First-principles data

r²SCAN+rVV10 gives parallel-stacked bilayer WSe2 at the midpoint of the sliding path from AbA BcB to AbA CaC (4 GPa pressure applied perpendicular to the layers, first letter is the lowest site, anion sites in capitals) (remark: not checked against measurements) a generalized stacking fault energy (enthalpy) relative to AbA BcB of 37.66 meV per unit cell and a distance from the top atomic plane of the lower layer to the bottom atomic plane of the upper layer of 3.014 Å.